Computed values

Task: estimate the r2SCAN meta-GGA result for BaIrSn5 in P4/mmm.
Answer: energy of formation -0.30 eV per atom